crystal	symmetry	system	theory	remark	result	lab value
Mg2ZnO3	P-3m1, no. 164	under uniaxial strain of +1.6% in the [0001] direction, other dimensions fixed	r2SCAN+D4	-	hole mass (harmonic mean over directions) 1.101 m_e; energy relative to the unstrained cell 2.634 meV/atom; uniaxial stress, positive in tension 5.598 GPa	-
MgZn4O5	R-3m	+1.12% shear strain between [0001] and [11-20]	PBE+D3(BJ)	-	hole mass (harmonic mean over directions) 1.103 m_e	-
Mg2ZrSnO6	Fm-3m, no. 225	-	mBJ	doubtful	hole mass (harmonic mean over directions) 1.691 m_e	-
ZrSiO4	F-43m, no. 216	-	PBEsol	doubtful	hole mass (harmonic mean over directions) 2.063 m_e	-
Ga2AlN3	Cm, no. 8	[100] axis strained uniaxially by +3%	PBEsol	-	hole mass (harmonic mean over directions) 0.539 m_e; energy relative to the unstrained cell 8.507 meV/atom; uniaxial stress, positive in tension 8.302 GPa	-
MgCoO2	Pmn21	-	PBEsol+U	not the ground state; doubtful	hole mass (harmonic mean over directions) 1.153 m_e	-
wurtzite GaP	P6_3mc, no. 186	under uniaxial strain of +1.5% in the [1-100] direction, other dimensions fixed	WC	-	hole mass (harmonic mean over directions) 0.251 m_e	unstrained GaP (cubic, F-43m): hole mass 0.6 m_e
PCl3	R-3, no. 148	P = 1 GPa	rev-vdW-DF2	-	hole mass (harmonic mean over directions) 1.685 m_e	-
WO3	P-42_1m, no. 113	+2% isotropic strain within the (001) plane	PBE	doubtful	hole mass (harmonic mean over directions) 1.785 m_e	-
YLuAl2O6	P-3m1, no. 164	-1% isotropic strain within the (10-10) plane	PBEsol	-	hole mass (harmonic mean over directions) 1.210 m_e; energy relative to the unstrained cell 2.270 meV/atom; mean in-plane stress, positive in tension -2.971 GPa	-
ordered InSe0.75S0.25	P3m1, no. 156	-	PBE+rVV10L	-	hole mass (harmonic mean over directions) 0.159 m_e	-
PtSn2S6	P-3m1	-	LDA	-	hole mass (harmonic mean over directions) 1.647 m_e	-
Cu2InGaO4	P-3m1	-	PBE	doubtful	hole mass (harmonic mean over directions) 2.410 m_e	-
ordered MgGe0.5Si0.5N2	P2_1, no. 4	-	PBE+D3	-	hole mass (harmonic mean over directions) 1.592 m_e	-
MgPb4S3Se2	Cm, no. 8	-	r2SCAN	-	hole mass (harmonic mean over directions) 0.232 m_e	-
AsPSe3	C2/m, no. 12	-	PBE+D3(BJ)	doubtful: the gap is so narrow that the bands may be inverted	hole mass (harmonic mean over directions) 0.147 m_e	-
LaBiAl2O6	R32, no. 155	-	r2SCAN	-	hole mass (harmonic mean over directions) 1.859 m_e	-
ordered YSc0.5In0.5N2	I-4m2, no. 119	-	PBE	-	hole mass (harmonic mean over directions) 0.417 m_e	-
ordered Sn0.75Ge0.25O2	C2/m, no. 12	-	PBE	-	hole mass (harmonic mean over directions) 1.570 m_e	-
ordered HfGe0.5Si0.5O4	I-4m2, no. 119	under +4.5% shear between [110] and [001]	r2SCAN	-	hole mass (harmonic mean over directions) 2.738 m_e; energy relative to the unstrained cell 7.187 meV/atom; shear stress 4.564 GPa	-
Cd3Zn3S5Se	P3m1, no. 156	under uniaxial strain of +3% in the [11-20] direction, other dimensions fixed	PBEsol	-	hole mass (harmonic mean over directions) 0.333 m_e; energy relative to the unstrained cell 5.183 meV/atom; uniaxial stress, positive in tension 2.691 GPa	-
Al5P2As3	R3m	-	rev-vdW-DF2	-	hole mass (harmonic mean over directions) 0.305 m_e; shear modulus (Hill average) 43.33 GPa; Young's modulus (Hill average) 108.6 GPa; elastic constant C11 139.2 GPa; elastic constant C12 44.66 GPa	-
ordered Zr0.25Ti0.75O2	Immm, no. 71	+1% isotropic strain within the (001) plane	r2SCAN	-	hole mass (harmonic mean over directions) 2.135 m_e; energy relative to the unstrained cell 3.939 meV/atom; mean in-plane stress, positive in tension 6.014 GPa	-
LaBi2FeO6	R3	at 20 GPa	r2SCAN	doubtful	hole mass (harmonic mean over directions) 2.038 m_e	-